Computed values

Zn2Hg2SSeTe2 [#35]
functional: DFT (LDA)
formation energy per atom: -0.33 eV per atom